Computed values

We ran DFT (PBEsol) on the (110) face of MnCoB4 in Pmm2, no. 25 (4.7 Å film) and found that its surface formation energy is 2.72 J/m².
When the (010) face of GeSi4C in Imm2, no. 44 (3.6 Å film) is calculated with PET-OMAD-S (machine-learned potential), the surface formation energy is 1.08 J/m².
When the (010) surface of MnCoP in Pnma (6.8 Å film) is calculated with DFT (PBEsol), the surface formation energy is 2.55 J/m².
We ran DFT (PBE) on the (010) face of ordered Hf0.5Zr0.5O2 in Pc, no. 7 (10.6 Å film) and found that its surface formation energy is 1.08 J/m².